{"compound": "the aqueous cleavage of the Si-O bond of Si(OSiH3)2F-OSiH3 (a cluster model of SiO2) by OH⁻", "system": "3 further explicit waters, etchant at 1 mol/L, associative path", "method": "DLPNO-CCSD(T)/CBS//B3LYP-D4 plus ωB97M-V/SMD solvation", "remark": "this method missed its lab check", "G_rel of the reactant complex (RC) at 25 °C, with the infinitely separated reactants set to zero [kJ/mol]": 38.2, "ΔG(INT) vs. separated reactants (adduct, 25 °C) [kJ/mol]": -22.0, "Gibbs energy of the Si–O cleavage transition state (TS2) at 25 °C measured from the reactants at infinite separation [kJ/mol]": 31.1, "Gibbs free energy of the product complex relative to the separated reactants at 25 °C [kJ/mol]": -16.5}
{"compound": "aqueous Si–N bond cleavage by F⁻ at a SiF-NH corner site of the Si₄(NH)₆ cage model of silicon nitride (other corners H-terminated)", "system": "3 further explicit waters, etchant at 1 mol/L, associative path", "method": "LC-ωPBE-D3(BJ)/SMD//B3LYP-D4", "remark": "this method missed its lab check", "G_rel of the reactant complex (RC) at 25 °C, with the infinitely separated reactants set to zero [kJ/mol]": 29.2, "ΔG of TS1 for Si-F bond formation at 25 °C with respect to the separate reactants [kJ/mol]": 61.1, "ΔG(INT1, adduct) at 25 °C relative to separated reactants [kJ/mol]": 28.4, "ΔG(separated reactants → TS2) at 25 °C (H transfer) [kJ/mol]": 43.5, "second-intermediate free energy referenced to the free reactants (adduct, 25 °C) [kJ/mol]": 42.1, "Gibbs free energy of the product complex relative to the separated reactants at 25 °C [kJ/mol]": -56.7}
{"compound": "Si(OH)₃-SiH₃ + OH⁻ + N(CH₃)₄⁺ (aqueous Si–Si cleavage, Si cluster model)", "system": "3 further explicit waters, etchant at 1 mol/L, its parts already together, associative path", "method": "ωB97M-V/SMD//B3LYP-D4", "remark": "this method missed its lab check", "G_rel of the reactant complex (RC) at 25 °C, with the infinitely separated reactants set to zero [kJ/mol]": -21.8, "ΔG of TS1 for Si-O bond formation at 25 °C with respect to the separate reactants [kJ/mol]": 28.1, "ΔG(INT1, adduct) at 25 °C relative to separated reactants [kJ/mol]": 3.8, "G(TS2) − G(separated reactants) for the Si–Si bond-breaking step at 25 °C [kJ/mol]": 3.8, "free energy of intermediate 2, with the bond cleaved and a new group on the centre, relative to the isolated reactants at 25 °C [kJ/mol]": -35.5, "free energy of the third activated complex (H transfer) relative to the sum of the individual reactant free energies at 25 °C [kJ/mol]": -28.2}
{"compound": "aqueous cleavage of the Ge-Ge bond of GeH2(GeH3)-GeH3 (a cluster model of germanium) by water (helped by F⁻)", "system": "3 further explicit waters, etchant at 1 mol/L, direct path with no adduct", "method": "LC-ωPBE-D3(BJ)/SMD//B3LYP-D4", "remark": "this method missed its lab check", "G_rel of the reactant complex (RC) at 25 °C, with the infinitely separated reactants set to zero [kJ/mol]": 25.0, "ΔG of the intermediate vs. separated reactants (bond broken, new group bound to the center, 25 °C) [kJ/mol]": 158.2, "ΔG‡ of TS2 (2 H transfers) measured from the separated reactants at 25 °C [kJ/mol]": 162.2, "Gibbs free energy of the product complex relative to the separated reactants at 25 °C [kJ/mol]": 49.5}
{"compound": "Si(OSiH₃)₂(CH₃)–OSiH₃ + HCl (aqueous Si–O cleavage, low-k organosilicate cluster model)", "system": "3 further explicit waters, etchant at 1 mol/L, its parts already together, direct path with no adduct", "method": "PBE0-D3(BJ)/SMD//B3LYP-D4", "remark": "this method missed its lab check", "G_rel of the reactant complex (RC) at 25 °C, with the infinitely separated reactants set to zero [kJ/mol]": 31.8, "transition-state free energy at 25 °C for silicon–chlorine bond formation, silicon–oxygen bond cleavage and 2 hydrogen transfers, referenced to infinitely separated reactants [kJ/mol]": 98.3, "Gibbs free energy of the product complex relative to the separated reactants at 25 °C [kJ/mol]": 72.0}
{"compound": "aqueous InCl₂(H₂O)-NH₂ + OH⁻ reaction (In–N cleavage, InN cluster model)", "system": "3 further explicit waters, etchant at 1 mol/L, hydrolysis", "method": "ωB97M-V/SMD//B3LYP-D4", "remark": "this method missed its lab check; includes the metal's uptake of water; the metal may hold too few waters", "G_rel of the reactant complex (RC) at 25 °C, with the infinitely separated reactants set to zero [kJ/mol]": -43.4, "relative Gibbs free energy of the In–N cleavage TS at 25 °C (separated reactants = 0) [kJ/mol]": -2.1, "Gibbs free energy of the product complex relative to the separated reactants at 25 °C [kJ/mol]": -6.6}
{"compound": "the aqueous cleavage of the Si-F bond of Si(OH)3-F by water (helped by F⁻)", "system": "3 further explicit waters, etchant at 1 mol/L, associative path", "method": "r2SCAN-D4/SMD//B3LYP-D4", "remark": "this method missed its lab check", "G_rel of the reactant complex (RC) at 25 °C, with the infinitely separated reactants set to zero [kJ/mol]": -8.5, "ΔG of TS1 for Si-O bond formation at 25 °C with respect to the separate reactants [kJ/mol]": 27.1, "ΔG(INT1, adduct) at 25 °C relative to separated reactants [kJ/mol]": 22.6, "second-intermediate free energy referenced to the free reactants (adduct, 25 °C) [kJ/mol]": 29.0, "ΔG‡ for Si-F cleavage with H transfer via TS3 measured from the separated reactants at 25 °C [kJ/mol]": 45.2, "Gibbs free energy of the product complex relative to the separated reactants at 25 °C [kJ/mol]": 5.8}
{"compound": "aqueous cleavage of the Si-O bond of C6H18O3Si3 (SMILES C[Si]1(C)O[Si](C)(C)[O:2][Si:1](C)(C)O1, between its mapped atoms) by acid hydrolysis with H3O⁺", "system": "3 further explicit waters, etchant at 1 mol/L, associative path", "method": "PBE0-D3(BJ)/SMD//B3LYP-D4", "remark": "this method missed its lab check; probably too high, as the hydronium must stay beside the bond", "G_rel of the reactant complex (RC) at 25 °C, with the infinitely separated reactants set to zero [kJ/mol]": 27.1, "relative Gibbs energy of TS1 (Si-O bond forming and H transfer, 25 °C, separated reactants taken as zero) [kJ/mol]": 93.7, "ΔG(INT1, adduct) at 25 °C relative to separated reactants [kJ/mol]": 87.6, "second-intermediate free energy referenced to the free reactants (adduct, 25 °C) [kJ/mol]": 85.9, "ΔG(separated reactants → TS2) for Si–O bond cleavage with transfer of hydrogen at 25 °C [kJ/mol]": 89.2, "Gibbs free energy of the product complex relative to the separated reactants at 25 °C [kJ/mol]": 38.5}
{"compound": "cleavage of the Si–N bond of the silicon nitride cluster model Si(NH₂)F₂-NH₂ by H₃PO₄ in aqueous solution", "system": "3 further explicit waters, etchant at 1 mol/L, associative path", "method": "ωB97M-V/SMD//B3LYP-D4", "remark": "this method missed its lab check", "G_rel of the reactant complex (RC) at 25 °C, with the infinitely separated reactants set to zero [kJ/mol]": 21.9, "relative Gibbs energy of TS1 (Si-O bond forming and H transfer, 25 °C, separated reactants taken as zero) [kJ/mol]": 28.4, "ΔG(INT1, adduct) at 25 °C relative to separated reactants [kJ/mol]": 25.7, "second-intermediate free energy referenced to the free reactants (adduct, 25 °C) [kJ/mol]": -31.0, "free energy of adduct intermediate IM3 with respect to the isolated reactants at 25 °C [kJ/mol]": -34.9, "free energy of the third activated complex (H transfer) relative to the sum of the individual reactant free energies at 25 °C [kJ/mol]": -12.9}
{"compound": "aqueous Ga(OH)₂(H₂O)-AsH₂ + OH⁻ reaction (Ga–As cleavage, GaAs cluster model)", "system": "no further explicit waters, etchant at 1 mol/L, hydrolysis", "method": "r2SCAN-D4/SMD//B3LYP-D4", "remark": "this method missed its lab check; includes the metal's uptake of water; the metal may hold too few waters; with so few waters the separated reactants lie too high, so the etchant seems too reactive", "G_rel of the reactant complex (RC) at 25 °C, with the infinitely separated reactants set to zero [kJ/mol]": -97.0, "relative Gibbs free energy of TS1 (Ga-O bond making, Ga-As bond breaking, 25 °C, separated reactants = 0) [kJ/mol]": -7.8, "Gibbs energy of the intermediate relative to the separated reactants (with the bond broken and no new group other than water on the metal, 25 °C) [kJ/mol]": -30.6, "Gibbs free energy of the product complex relative to the separated reactants at 25 °C [kJ/mol]": -94.2}
{"compound": "aqueous Si(OH)F₂-OSiH₃ + NH₂O⁻ reaction (Si–O cleavage, SiO₂ cluster model)", "system": "3 further explicit waters, etchant at 1 mol/L, associative path", "method": "PBE0-D3(BJ)/SMD//B3LYP-D4", "remark": "this method missed its lab check", "G_rel of the reactant complex (RC) at 25 °C, with the infinitely separated reactants set to zero [kJ/mol]": -42.6, "Gibbs activation energy ΔG‡ of TS1 measured from the separate reactants (2 H transfers with formation of the Si-O bond, 25 °C) [kJ/mol]": -4.3, "ΔG(INT1, adduct) at 25 °C relative to separated reactants [kJ/mol]": -55.7, "free energy of the second transition state (formation of the Si–O bond) relative to the isolated reactants at 25 °C [kJ/mol]": -8.6, "second-intermediate free energy referenced to the free reactants (adduct, 25 °C) [kJ/mol]": -21.8, "TS3 free energy vs. free reactants (Si-O bond rupture, 25 °C) [kJ/mol]": 14.3}
{"compound": "aqueous oxidation of the Si-H bond of SiH-H on an edge of a ten-atom cage cut from silicon and capped with H, as on a (100) face (a cluster model of silicon) by HO2⁻", "system": "3 further explicit waters, etchant at 1 mol/L, multistep oxidation", "method": "ωB97M-V/SMD//B3LYP-D4", "remark": "this method missed its lab check", "G_rel of the reactant complex (RC) at 25 °C, with the infinitely separated reactants set to zero [kJ/mol]": 26.9, "ΔG of TS1 for Si-O bond formation at 25 °C with respect to the separate reactants [kJ/mol]": 35.2, "ΔG(INT) vs. separated reactants (adduct, 25 °C) [kJ/mol]": 11.8, "Gibbs free energy of the product complex relative to the separated reactants at 25 °C [kJ/mol]": -412.8}